Computed values

titanium trialuminide (Al$_3$Ti) (I4/mmm), Ti randomly substituted for Al, D022 structure, 12.0 per 100 lattice sites, or 16% of the Al sites / r2SCAN on PBEsol geometries / density of states at the Fermi level: 0.67 states/(eV atom)
NiSi2 (Fm-3m), randomly placed Ge atoms on Si sites, 5.8 per 100 lattice sites, or 9% of the Si sites / r2SCAN on PBEsol geometries / density of states at the Fermi level: 0.28 states/(eV atom)